Computed values

Compound  Space group  Theory  Shear modulus G [GPa]  Modulus of elasticity in tension [GPa]
trigonal K₃Tl(TeO₃)₂  P-3, trigonal  DFT-r2SCAN  14  36
Sc6FeCu5  Immm  DFT-r2SCAN  37  99